{"formula": "α-cristobalite SiO2(101) slab bearing 4.9 single silanols (≡Si-OH) per square nanometer of surface", "case": "band of the antisymmetric deformation of CH3 bonded to Si (6 modes per cell) at the reacting site before the step O-SiMe3* + AlMe3 → O-AlMe2* + SiMe4 (earlier: SiMe3(NMe2) binds at O-H and loses NMe2 as HNMe2), 1.6 nm² per periodic cell", "xc": "r²SCAN+rVV10", "remark": "such values missed their lab check in r2SCAN+rVV10", "intensity-weighted harmonic frequency ΣI_iω_i/ΣI_i [cm⁻¹]": 1455, "harmonic frequency of the deuterated isotopologue (D replacing H) [cm⁻¹]": 1049}